First-principles data

Ag<sub>5</sub>Au<sub>5</sub>Sn<sub>2</sub> (C2/m) by r²SCAN -> electrons per atom (filled shells, Sn 5p) 3.0, band centre from the Fermi level (filled shells, Sn 5p) -3.92 eV
C<sub>16</sub>H<sub>15</sub>NO<sub>4</sub> (P-1) by r2SCAN+rVV10 -> electrons per atom (filled shells, N 2p) 3.5, band centre from the valence band top (filled shells, N 2p) -4.32 eV
Sc<sub>3</sub>IrC<sub>4</sub> (Immm) by r²SCAN -> electrons per atom (filled shells, Sc 3d) 1.8, band centre from the Fermi level (filled shells, Sc 3d) -3.31 eV, electrons per atom (filled shells, Ir 5d) 7.7, band centre from the Fermi level (filled shells, Ir 5d) -3.78 eV, electrons per atom (filled shells, C 2p) 3.3, band centre from the Fermi level (filled shells, C 2p) -4.78 eV
Pd9Al2Sn (P4/mmm) by r²SCAN -> electrons per atom (filled shells, Sn 5p) 2.4, band centre from the Fermi level (filled shells, Sn 5p) -4.24 eV
Y3In2Ga2 (C2/m) by r²SCAN -> electrons per atom (filled shells, Y 4d) 2.0, band centre from the Fermi level (filled shells, Y 4d) -1.73 eV, electrons per atom (filled shells, In 5s) 1.1, band centre from the Fermi level (filled shells, In 5s) -5.73 eV, electrons per atom (filled shells, In 5p) 2.3, band centre from the Fermi level (filled shells, In 5p) -2.07 eV
Y<sub>2</sub>Zn<sub>5</sub>Sn (Cmcm) by r²SCAN -> electrons per atom (filled shells, Y 4d) 2.6, band centre from the Fermi level (filled shells, Y 4d) -2.10 eV, electrons per atom (filled shells, Zn 3d) 10, band centre from the Fermi level (filled shells, Zn 3d) -7.46 eV, electrons per atom (filled shells, Sn 5s) 1.4, band centre from the Fermi level (filled shells, Sn 5s) -7.84 eV
MnRhPdPt (Pmmm) by r²SCAN -> electrons per atom (filled shells, Pt 5d) 9.0, band centre from the Fermi level (filled shells, Pt 5d) -3.45 eV
MoFeP (P2<sub>1</sub>/m) by r²SCAN -> electrons per atom (filled shells, Mo 4d) 5.4, band centre from the Fermi level (filled shells, Mo 4d) -3.17 eV, electrons per atom (filled shells, Fe 3d) 7.0, band centre from the Fermi level (filled shells, Fe 3d) -2.22 eV, electrons per atom (filled shells, P 3p) 3.5, band centre from the Fermi level (filled shells, P 3p) -5.74 eV